Computed values

1. interface between two Si-terminated fluorite CoSi₂(111) slabs with 8.2 interfacial S atoms per nm², stack given from the bottom upwards, close-packed rows parallel, two leads in alignment: DFT (r2SCAN) (remark: an idealized interface) average QTAIM (Bader) charge of the interlayer S atoms -1.18 e, shortest sulfur-silicon distance 2.21 Å, shortest sulfur-cobalt distance 2.34 Å